Calculated properties

wurtzite AlN (space group P63mc), Cd on Al's site, charge +1, spin 1, about C1 symmetry, nucleus: Cd with 4 N at 2.08 to 2.23 Å, part of the defect, 2.2 Å from the atom with the most spin by DFT-HSE06 (remark: the isotropic part lacks core polarization) -> smallest-magnitude eigenvalue of the ¹¹¹Cd hyperfine tensor A 494 MHz, cadmium-111 principal hyperfine constant of middle magnitude 500 MHz, largest-magnitude eigenvalue of the ¹¹¹Cd hyperfine tensor A 575 MHz